Computed values

formula & symmetry & system & theory & remark & result \\
\hline
Pd₃Se₈ & #4 & - & r²SCAN & - & crystallographic density D_x 5.53 g cm⁻³; formation energy ΔE_cp relative to the most competing phases 11 meV atom⁻¹; cohesive energy (E_coh) 3.21 eV/atom \\
Cu7Al2O10 & C2/m & - & r2SCANh & - & total magnetic moment per atom 0.05 μB/atom \\
Cr9Si2O15(CH3)2(BO3) & P3 & (0001) surface & r2SCAN+U+rVV10 & - & specific surface energy 0.04 J/m² \\
Na₂InGaTe₄ & #121 & - & r2SCAN+rVV10 & - & K_0 26 GPa \\
Mg₃Ta₄O₁₂F₂(001) slab & #14 & - & r²SCAN & - & E_vac − E_VBM 5.79 eV \\
H2SiCO & P4/m & (100) surface & r2SCAN+rVV10 & - & E_vac − E_VBM 5.30 eV \\
Pd₃AsS₅(001) slab & #14 & - & RPBE & relaxed again to a c axis 18% longer than its try's & hydrogen adsorption energy calculated with the RPBE functional -0.32 eV \\
RhPt₆Ge(119) slab & #38 & - & r²SCAN & - & specific surface energy 1.58 J/m² \\